DFT results

| Formula | Space group | Functional | Spectral reflectance R(λ) at 450 nm [%] | Spectral reflectance R(λ) at 550 nm [%] | Spectral reflectance R(λ) at 633 nm [%] | Spectral reflectance R(λ) at 650 nm [%] |
|---|---|---|---|---|---|---|
| Ba₂YMg₂Bi₄ | C2/m, No. 12 | r2SCAN+rVV10 | 46 | 42 | 41 | 41 |